Computed values

PBE+U run on (001) trirutile Fe₂TeO₆ surface, 4.5 Å thick (remark: not the ground state) finished: net spin moment = 1.10 μB/atom
PBE+D3(BJ) run on zinc sulfide ZnS in #136, (001) surface plane, 3.8 Å thick (remark: doubtful: it includes the strain energy of another functional's geometry) finished: surface energy per unit area = 0.61 J m⁻²
rigid-ion Morse (force field) run on (100) ordered Mg₀.₆Zn₀.₄O surface in #12, 12.9 Å thick finished: surface energy per unit area = 2.77 J m⁻²
DFT (LDA) run on (0001) β-Si₃N₄ surface in #176, 4.4 Å thick finished: E_vac − E_CBM = 4.88 eV [experiment: Si3N4 (amorphous): electron affinity = 2.1 eV]
DFT-PBEsol run on (100) perovskite CaMnO₃ surface in #62, 5.3 Å thick (remark: not the ground state) finished: E_vac − E_CBM = 4.30 eV
SevenNet-l3i5+D3(BJ) (machine-learned potential) run on BaSrF₂Cl₂ in #74 finished: V/N = 21.8 Å³/atom
DFT (r2SCAN) run on Al3Ga3As4Sb2 in Cm finished: mh* (harmonic average over directions) = 0.175 m_0, ΔH_mix relative to Al₃As₂Sb (Imm2) and Ga₃As₂Sb (Imm2) = 3.713 meV per atom
hybrid DFT (HSE06) run on Cd3S2Se in P3m1, neutral Cd interstitial, 36-atom cell (remark: doubtful) finished: calculated electronic gap between occupied and empty levels = 0.501 eV